Simulation summary

AlN, oxygen-on-nitrogen substitution next to an oxygen-on-nitrogen substitution, charge -1, spin 1/2, about C1 symmetry, nucleus: Al with 4 N at 1.87 to 1.90 Å, 3.2 Å from the atom with the most spin / r²SCAN on HSE06 geometries (remark: this charge is never the stable one) / e²qQ/h of ²⁷Al: 2.10 MHz / N↑ − N↓ in the atom's Voronoi cell: 0.010 electrons
alpha-Al₂O₃, nitrogen-on-oxygen substitution next to a zinc-on-aluminum substitution, charge +1, spin 1/2, about C1 symmetry, nucleus: Al with 5 O at 1.85 to 1.96 Å and 1 N at 1.94 Å, 1.94 Å from the atom with the most spin / DD-PBE0 on HSE06 geometries (remark: this charge is never the stable one) / e²qQ/h of ²⁷Al: -4.66 MHz / N↑ − N↓ in the atom's Voronoi cell: 0.000 electrons